Calculated properties

| compound | system | theory | remark | result |
|---|---|---|---|---|
| otherwise hydrogen-terminated Si(110) surface | band of the symmetric Si-H stretch of SiH3 bonded to Si (one mode per cell) at the reacting site before the step Si2H5* → SiH* + SiH4(g) (at two bonded surface atoms (Si-Si2H5 and Si-H)), A_cell = 1.3 nm² | PBEsol | not checked against measurements | infrared intensity (per cell, field normal to the surface) 25 km/mol |
| β-Si₃N₄(0001) with NH₂ and NH coverages of 6.0 and 6.0 nm⁻² | band of the rock of CH3 bonded to N (mixed with the Hf-N stretch of N bonded to two C and Hf; the 4th highest in wavenumber of 4 such; one mode per cell) at the reacting site after the step N-H* + HfCp(NMe2)3 → N-Hf(C5H5)(NMe2)2* + HNMe2, A_cell = 1.5 nm² | PBEsol | not checked against measurements; the product may have lower forms; less sure, as it couples to atoms that were held | infrared intensity (per cell, field normal to the surface) 3.1 km/mol |
| amorphous Ta₂O₅ surface with 4.7 OH groups per nm² | band of the bend of OH bonded to two Ta (the lower in wavenumber of 2 such; one mode per cell), A_cell = 1.3 nm² | PBEsol | not checked against measurements; one small patch, and a learned potential made the glass; rough, from few k-points | infrared intensity (per cell, summed over both in-plane directions) 150 km/mol |
| (101)-oriented alpha-cristobalite SiO₂ with 4.9 surface NH₂ sites per nm² | band of the symmetric N-H stretch of weakly hydrogen-bonded NH2 bonded to Si (the lower in wavenumber of 2 such; 4 modes per cell) at the reacting site before the step N-H* + HfCl4 → N-HfCl3* + HCl, A_cell = 1.6 nm² | PBEsol | not checked against measurements; one of several forms of this termination; rough, from few k-points | infrared intensity (per cell, summed over both in-plane directions) 1800 km/mol |
| hydroxylated MgO(111), with 13.1 bridging OH per nm² | band of the O-H stretch of OH bonded to three Mg (6 modes per cell) at the reacting site before the step O-H* + MoO2Cl2 → O-MoO2Cl* + HCl, A_cell = 0.9 nm² | PBEsol | not checked against measurements; rough, from few k-points | infrared intensity (per cell, summed over both in-plane directions) 0.0 km/mol |
| uncovered (0001) face of ruthenium | band of the C-H stretch of CH3 bonded to three Ru (one mode per cell) at the reacting site before the step Me* + H* → CH4 (earlier: CH4 dissociates at a bond to H), A_cell = 1.0 nm² | rev-vdW-DF2 | not checked against measurements | infrared intensity (per cell, field normal to the surface) 0.1 km/mol |
| otherwise hydrogen-terminated Ge(110) surface | band of the Ge-H stretch of GeH bonded to three Ge (2 modes per cell) at the reacting site after the step SiH4(g) → SiH3* + H* (at two bonded surface atoms (bare Ge and bare Ge)), A_cell = 1.4 nm² | PBEsol | not checked against measurements; the product may have lower forms | infrared intensity (per cell, field normal to the surface) 21 km/mol |
| uncovered (111) face of copper | band of the bend of CH bonded to two C (mixed with the bend of CH bonded to two C and Cu; the 6th highest in wavenumber of 8 such; one mode per cell) at the reacting site after the step aniline → NHPh* + H* (aniline dissociates at a bond to H), A_cell = 0.9 nm² | PBEsol | not checked against measurements; the product may have lower forms | infrared intensity (per cell, field normal to the surface) 0.9 km/mol |
| (0001)-oriented α-Al₂O₃ with a hydroxylated surface (15.3 bridging OH sites/nm²) | band of the Hf-Cl stretch of Cl bonded to Hf (one mode per cell) at the reacting site after the step O-H* + O-HfCl3* → (O)2HfCl2* + HCl (earlier: HfCl4 binds at O-H and loses Cl as HCl), A_cell = 1.4 nm² | r²SCAN+rVV10 | not checked against measurements; the product may have lower forms; less sure, as it couples to atoms that were held | infrared intensity (per cell, field normal to the surface) 12 km/mol |
| Si₂N₂O (amorphous surface, NH₂: 1.7 nm⁻², OH: 3.4 nm⁻², NH: 3.4 nm⁻²) | band of the rock of NH2 bonded to Si (mixed with the bend of OH bonded to Si; the lower in wavenumber of 2 such; one mode per cell), A_cell = 1.2 nm² | PBEsol | not checked against measurements; one small patch, and a learned potential made the glass | infrared intensity (per cell, field normal to the surface) 16 km/mol |
| dimerized 2×1 (100) surface of Si₀.₅Ge₀.₅ with one hydrogen atom chemisorbed on each dimer atom | band of the antisymmetric Mo-O stretch of O bonded to Mo (one mode per cell) at the reacting site after the step Si-H* + MoO2Cl2 → Si-MoO2Cl* + HCl, A_cell = 1.2 nm² | rev-vdW-DF2 | not checked against measurements; one random arrangement of the alloy; the product may have lower forms | infrared intensity (per cell, field normal to the surface) 10 km/mol |
| hydroxylated bixbyite In2O3(111), with 3.4 bridging OH per nm² | band of the Hf-O stretch of OH bonded to Hf and In (mixed with the In-O stretch of OH bonded to Hf and In; skeletal bend at In bonded to six O; one mode per cell) at the reacting site after the step O-H* + HfCl4 → O-HfCl3* + HCl, 1.8 nm² cell | PBEsol | not checked against measurements; the product may have lower forms | infrared intensity (per cell, field normal to the surface) 1.0 km/mol |
| clean Si0.75Ge0.25(001)-2×1 | band of the bend of SiH bonded to Ge and two Si (2 modes per cell) at the reacting site after the step SiH4(g) → SiH3* + H* (at the two atoms of one dimer (bare Si and bare Si)), A_cell = 2.4 nm² | PBEsol | not checked against measurements; the product may have lower forms; rough, from few k-points | infrared intensity (per cell, summed over both in-plane directions) 530 km/mol |
| AlN(10-10) with all Al on-top sites singly occupied by NH₂ and all N on-top sites by H | band of the umbrella of CH3 bonded to N (mixed with the antisymmetric deformation of CH3 bonded to N; 6 modes per cell) at the reacting site after the step N-H* + Hf(NMe2)4 → N-Hf(NMe2)3* + HNMe2, A_cell = 0.9 nm² | rev-vdW-DF2 | not checked against measurements; the product may have lower forms | infrared intensity (per cell, field normal to the surface) 1.1 km/mol |
| hydroxylated m-HfO₂(-111) surface (OH coverage: 2.3 nm⁻² terminal, 2.3 nm⁻² bridging) | band of the skeletal bend at Hf bonded to F and six O (mixed with the Hf-O stretch of OH bonded to two Hf; skeletal bend at OH bonded to two Hf; the 4th highest in wavenumber of 4 such; one mode per cell) at the reacting site after the step O-H* + WF6 → O-WF5* + HF, A_cell = 1.3 nm² | r²SCAN+rVV10 | not checked against measurements; the product may have lower forms; less sure, as it couples to atoms that were held | infrared intensity (per cell, field normal to the surface) 0.1 km/mol |
| Co(0001), with a full layer of H in fcc hollows | band of the in-plane vibration of H bonded to three Co (the 2nd highest in wavenumber of 4 such; 19 modes per cell), A_cell = 0.8 nm² | PBEsol | not checked against measurements | infrared intensity (per cell, field normal to the surface) 0.4 km/mol |